Calculated properties

Crystal & Case & Method & Remark & Energy of the heaped or upright form less the flat-lying form [eV] \\
\hline
a 5-atom Ta cluster on Ir(111) & unreacted with the surface & RPBE & the same calculation in r2SCAN+rVV10 missed its lab check & 0.80 \\
6-atom Pt cluster on the TiN(111) surface terminated with a monolayer of NH substituting for the next N layer & unreacted with the surface & r2SCAN+rVV10 & this method missed its lab check; a lower flat form between the capping groups may have been missed; a larger cell may hold a lower, longer shape; an idealized termination & -0.60 \\
Cu_3/AlN(10-10) (clean surface) & unreacted with the surface & rev-vdW-DF2 & the same calculation in r2SCAN+rVV10 missed its lab check; the heaped form may be barely stable, or a saddle & 0.97 \\
supported Au_3 cluster on bare β-phase Mo$_{2}$N(001) & unreacted with the surface & DFT (PBEsol) & the same calculation in r2SCAN+rVV10 missed its lab check; the flat form isn't level & 3.15 \\
monolayer MoS$_{2}$ with an adsorbed Ir_2 cluster & unreacted with the surface & HSE06+D3(BJ)//r2SCAN+rVV10 & the same calculation in r2SCAN+rVV10 missed its lab check; rests on an intact structure that is metastable against reacting with the surface & 0.91 \\
a 2-atom Zn cluster on bare monoclinic HfO2(-111) & unreacted with the surface & HSE06+D3(BJ)//r2SCAN+rVV10 & the same calculation in r2SCAN+rVV10 missed its lab check; the program warned about an electronic state & 0.12 \\
Pt_3/ZrN(100) (clean surface) & unreacted with the surface & r2SCAN+rVV10 & this method missed its lab check; the program warned about an electronic state & 0.44 \\
Cu_6 on W(110)-(2×1)-O (0.5 ML, threefold hollow sites) & unreacted with the surface & DFT (PBEsol) & the same calculation in r2SCAN+rVV10 missed its lab check; a larger cell may hold a lower, longer shape; rests on an intact structure that is metastable against reacting with the surface & -0.04 \\
cluster of 5 Co atoms on Pt(111) & unreacted with the surface & RPBE & the same calculation in r2SCAN+rVV10 missed its lab check & 0.54 \\
3-atom copper cluster supported on α-cristobalite SiO$_{2}$(101) with Si-H groups at a coverage of 4.9 nm⁻² & unreacted with the surface & r2SCAN+rVV10 & this method missed its lab check; rests on an intact structure that is metastable against reacting with the surface; the flat form may be barely stable, or a saddle & 0.22 \\
monolayer WS$_{2}$ with an adsorbed Au_5 cluster & unreacted with the surface & r2SCAN+rVV10 & this method missed its lab check; the flat form isn't level & -0.30 \\
cluster of 5 Al atoms on Ta(110) & unreacted with the surface & r2SCAN+rVV10 & this method missed its lab check & 0.49 \\
Ru_4 cluster on the clean m-ZrO$_{2}$(-111) surface & unreacted with the surface & rev-vdW-DF2 & the same calculation in r2SCAN+rVV10 missed its lab check & 0.12 \\
monolayer WSe$_{2}$ with an adsorbed Pd_2 cluster & unreacted with the surface & HSE06+D3(BJ)//r2SCAN+rVV10 & the same calculation in r2SCAN+rVV10 missed its lab check & 1.95 \\
Mo_3/NiAl(110) (clean surface) & unreacted with the surface & r2SCAN+rVV10 & this method missed its lab check; rests on an intact structure that is metastable against reacting with the surface & 1.94 \\
cluster of 5 In atoms on Mo(110) & unreacted with the surface & DFT (PBEsol) & the same calculation in r2SCAN+rVV10 missed its lab check; a larger cell may hold a lower, longer shape & 0.92 \\
Pd_6/α-Al$_{2}$O$_{3}$(0001) (clean surface) & unreacted with the surface & rev-vdW-DF2 & the same calculation in r2SCAN+rVV10 missed its lab check; the flat form isn't level & -0.09 \\
graphene-supported Sn_4 cluster & unreacted with the surface & r2SCAN+rVV10 & this method missed its lab check; the heaped form may be barely stable, or a saddle & 0.34 \\
Cu_5/InP(110) (clean surface) & unreacted with the surface & rev-vdW-DF2 & the same calculation in r2SCAN+rVV10 missed its lab check; may include a change of the surface itself; an atom lies within the surface; rests on an intact structure that is metastable against reacting with the surface & -0.26 \\
a 6-atom Rh cluster on θ-TaN(0001), with a full layer of NH in the places of the next N & unreacted with the surface & DFT (PBEsol) & the same calculation in r2SCAN+rVV10 missed its lab check; a lower flat form between the capping groups may have been missed; rests on an intact structure that is metastable against reacting with the surface; the program warned about an electronic state; an idealized termination; the flat form isn't level & -3.10 \\
Co_6/TiC(100) (clean surface) & unreacted with the surface & r2SCAN+rVV10 & this method missed its lab check & 0.40 \\
monolayer MoSe$_{2}$ with an adsorbed Ru_3 cluster & unreacted with the surface & rev-vdW-DF2 & the same calculation in r2SCAN+rVV10 missed its lab check & 0.06 \\
Rh_3/α-MoO$_{3}$(010) (clean surface) & unreacted with the surface & DFT (PBEsol) & the same calculation in r2SCAN+rVV10 missed its lab check; may include a change of the surface itself; an atom lies within the surface & 0.08 \\
a 2-atom Co cluster on bare Si(100), with buckled dimers (p(2×2)) & unreacted with the surface & HSE06+D3(BJ)//r2SCAN+rVV10 & the same calculation in r2SCAN+rVV10 missed its lab check; an atom lies within the surface; the program warned about an electronic state; the flat form isn't level & -0.31 \\